First-principles data

diamond cubic elemental silicon [Fd-3m], Gd at a substitutional site (Gd_Si), q = +1, Gd relaxed off-site, no electron–phonon scattering, defect density 1e20 cm⁻³ / r2SCAN + T-matrix and Boltzmann transport (remark: this method missed its lab check on dopants that give free carriers) / reduction of the lattice thermal conductivity at 300 K 73 % / added thermal resistivity at 300 K 16 m K/kW
amorphous Ta2O5 surface bearing 4.7 OH groups per nm², reaction O-H* + MoOF4 → O-MoOF3* + HF, supercell area of 1.27 nm² / ωB97M-V//r2SCAN+rVV10 (remark: r2SCAN+rVV10 missed its lab check on barriers; a lower path may exist; a proton moves first, over the path's highest saddle; one patch of a glass that a learned potential made; the slab has a lower form) / transition-state energy (relative to the separated reactants, after a proton's move) -1.22 eV / transition-state energy of a proton's move on adsorption (relative to the separated reactants) -1.11 eV